DFT results

Within r²SCAN, In_Zn–V_Zn in zinc-blende ZnSe (F-43m) (charge -1, atom: Se with 2 Zn at 2.42 Å and 1 In at 2.53 Å, 2.2 Å from the defect) is found to have a Bader charge of Se (ground state) of -0.69 e and a change in the Bader charge of Se (from the perfect crystal) of 0.11 e. Within r²SCAN, Re on W's site next to a vacancy of Se in 2H-WSe2 (P63/mmc) (2H polytype, at the measured lattice, charge -1) is found to have a Bader charge of Se (mean over 2 atoms 4.1 Å from the defect's centre) of -0.56 e, a Bader charge of W (mean over 2 atoms 4.2 Å from the defect's centre) of 1.08 e and a Bader charge of Se (mean over 2 atoms 4.2 Å from the defect's centre) of -0.57 e.